{"formula": "Ta5Rh4Pd", "sg": "P4/mmm", "case": "(101) surface, 11.2 Å film", "xc": "HSE", "work function Φ [eV]": 4.04}
{"formula": "CsLi2Sb", "sg": "Pmmn", "case": "(100) surface, 4.8 Å film", "xc": "HSE", "computed direct gap E_g,dir [eV]": 1.730}
{"formula": "(100) tetragonal Hf2PdCu2 surface", "sg": "P4/mbm", "case": "3.4-Å-thick slab", "xc": "r²SCAN", "surface formation energy [J m⁻²]": 1.95}
{"formula": "orthorhombic NbIr", "sg": "Pmma", "case": "gold substituting for niobium (site 2 of 2), 1 out of 12", "xc": "r²SCAN+SOC", "DOS near E_F (about ±0.4 eV) [states/eV per atom]": 0.744}
{"formula": "cubic Sr3InO", "sg": "Pm-3m", "xc": "AM05", "computed bandgap energy [eV]": 0.00}
{"formula": "LaFeSi2", "sg": "Cmcm", "case": "(100) surface, 4.1 Å film", "xc": "HSE", "work function Φ [eV]": 3.24}
{"formula": "monoclinic La8PtAu2", "sg": "C2/m", "xc": "PET-MAD-S 1.6 (machine-learned potential)", "ΔH_f [eV atom⁻¹]": -0.54}
{"formula": "monoclinic Ba2V3O9", "sg": "P2_1", "xc": "HSE", "remark": "doubtful", "computed largest spacing between adjacent energy levels near the Fermi level [eV]": 2.888}
{"formula": "(100) CrB-type tungsten monoboride surface", "case": "9.5-Å-thick slab", "xc": "GGA-PBEsol", "DOS near E_F (about ±0.2 eV) [states/eV per atom]": 0.443}
{"formula": "MgTi", "sg": "P4/nmm", "case": "Mn substituting for Mg, 1 in 18", "xc": "r²SCAN", "remark": "doubtful", "total magnetic moment per cell [μB]": 3.485}
{"formula": "TlO3Cl", "sg": "R3m", "xc": "r²SCAN", "remark": "doubtful", "unit cell dimension c [Å]": 8.098, "observed": "a = 6.061, c = 8.149 Å (KBrO3 type)"}
{"formula": "Au4Mg2SiGeS6Se2", "sg": "Cm", "xc": "LDA", "m_h* (harmonic average over directions) [m0]": 0.448}